Simulation summary

HSEsol predicts that GaAlAs2 (gallium aluminum arsenide) [P1] has a theoretical largest E_g near the Fermi energy of 1.735 eV and a theoretical energy gap between occupied and unoccupied states of 1.735 eV.

PBEsol gives a (11-20)-oriented surface of OsTlO3 (osmium thallium oxide) [R-3] (t_film = 10.7 Å) a work function Φ of 4.14 eV.

MGGAC predicts that chlorine incorporated on the sulfur sublattice (4-fold site) in NaAsS2 [Cc] (substituted fraction x = 1/16) has a net spin magnetization integrated over the cell of 1 μB and a largest atomic spin magnetic moment of 0.344 μB.

r2SCAN gives FeMn4CoPt4 intermetallic [Amm2] (remark: doubtful) a mixing energy relative to FeCo5Pt4 and FeMn5Pt4 in the Amm2 structure of -31.52 meV atom⁻¹.

HISS gives carbon incorporated on the boron sublattice in Sc2Rh4Cu2B (scandium rhodium copper boride) [I4/mmm] (substituted fraction x = 1/4) an average DOS within approximately ±0.4 eV of the Fermi level of 0.161 states/eV per atom.

BEEF-vdW predicts that Cs2SrPb2Se4 [C2/m] has a theoretical minimum direct band gap of 1.247 eV.

HSE06 predicts that a (100)-oriented PuOF surface [P4/nmm] (t_film = 7.8 Å) (remark: doubtful: it includes the strain energy of another functional's geometry) has a γ_surf of 0.62 J/m².

r2SCAN predicts that MoTi3C2N2 [C2] has an atomic volume of 9.9 Å3/atom.

SevenNet-0 (machine-learned potential) predicts that the (001) surface of Mg5Pd6Sn [P2/m] (6.6 Å film) (remark: doubtful) has a γ_surf of 1.16 J/m².

r2SCAN gives Ta substituting for Sc in ScGaAl [P-6m2] (1 in 12) a length of lattice vector a of 4.338 Å, a unit-cell edge length c of 3.221 Å, a mean dopant–neighbour distance over the 14 closest atoms of 3.001 Å and an atomic volume change ΔΩ/Ω_0 of -1.213 %.

PBEsol gives a (100)-oriented film of HfZrSn2S8 (hafnium zirconium tin sulfide) (thickness ≈ 12 Å, Te substituted for the outermost S) a work function Φ of 5.20 eV.

HSE06 predicts that a neutral tungsten vacancy in WNbGeSi3 [P4mm] (calculated in a cell of 24 atoms) has an average DOS within approximately ±0.4 eV of the Fermi level of 0.248 states/eV per atom.

HSE06@PBE predicts that Cd4S2SeTe [Amm2] has a theoretical largest E_g near the Fermi energy of 1.035 eV and a theoretical energy gap between occupied and unoccupied states of 1.035 eV.

PBEsol gives a (100)-oriented surface of Rh3Al intermetallic [I4/mmm] (t_film = 7.6 Å) a γ_surf of 2.56 J/m².

PBEsol gives Sr2Ag2PBi [P3m1] an average DOS within approximately ±0.4 eV of the Fermi level of 0.140 states/eV per atom.

r²SCAN+SOC gives CoSn4 intermetallic [P4/nbm] a theoretical bandgap of 0.00 eV.